| Compound | Space group | Method | Remark | Formation enthalpy [eV/atom] | observed |
|---|---|---|---|---|---|
| SrSnO3 (strontium stannate) | C2/m, no. 12 | SevenNet-l3i5+D3(BJ) (machine-learned potential) | - | -2.25 | - |
| InPO4 (indium(III) phosphate) | C222_1, no. 20 | PBEsol | - | -2.02 | - |
| SrSnSSe | P4/mmm, no. 123 | MS0 | - | -1.29 | - |
| ordered WGe0.5Si1.5 | P4mm, no. 99 | r2SCAN+SOC | - | -0.16 | - |
| ScIn3Bi2O4 | Amm2, no. 38 | LDA | - | -1.43 | - |
| ordered Sc0.625Al0.375N | P4mm, no. 99 | r2SCAN | - | -1.80 | - |
| KAlSi | P63/mmc | r2SCAN+D3(BJ) | - | -0.10 | - |
| Li4AgBr5 | R3m | LDA | - | -1.51 | - |
| zircon-type scandium vanadate | I4_1/amd, no. 141 | r2SCAN | - | -3.17 | - |
| SrCaMgAsSb | Cmc2_1, no. 36 | LDA | doubtful: it includes the strain energy of another functional's geometry | -1.05 | - |
| AlGaB2Sb3As | Pm | r2SCAN | - | 0.12 | - |
| MnCoPtAu | Pmmm, no. 47 | PBEsol | not the ground state | 0.00 | - |
| PbTiO3 (lead titanium oxide) | Imma, no. 74 | PBEsol | doubtful | -2.32 | PbTiO3 (distorted CaTiO3 type, P4mm): formation enthalpy -286.5 kcal/mol (298 K) |
| Sc2S3 (scandium sesquisulfide) | P-3m1, no. 164 | mBEEF | doubtful: it includes the strain energy of another functional's geometry | -2.06 | Sc2S3 (Fddd): formation enthalpy -1171.5 kJ/mol (298 K) |
| Mg4RhZn | P4/mmm, no. 123 | PBEsol | - | -0.20 | - |
| Si2TiS3Se3 | P3m1, no. 156 | RPA@r2SCAN | - | -0.82 | - |